optB88-vdW//rev-vdW-DF2 run on CH3OH* dissociation to CH2OH* + H* on O/Mo(110) with 10.7 O atoms/nm², surface cell area 1.12 nm² (remark: the same calculation in rev-vdW-DF2 missed its lab check on clean surfaces' barriers; the layer has a lower arrangement that the search missed) finished: activation barrier relative to the adsorbed reactant = 1.27 eV, ΔETS relative to the clean surface (gas-phase reference for both) = 0.27 eV
rev-vdW-DF2 run on Al(CH3)2Cl_ad → Al(CH3)Cl_ad + CH3_ad on I-precovered Al3Ti(110) (Al-term., 6.4 I_ad/nm²), surface cell area 1.4 nm² (remark: this method missed its lab check on clean surfaces' barriers; the layer has a lower arrangement that the search missed; the barrier may be too high, as the path starts above the reactants' lowest state; the surface itself rearranges; counts from the reactant's rearranged layer; the top may be too high, as its layer is in a higher form than the reactant's; DFT didn't follow the whole path) finished: apparent activation barrier, referenced to the gas-phase reactant = 1.31 eV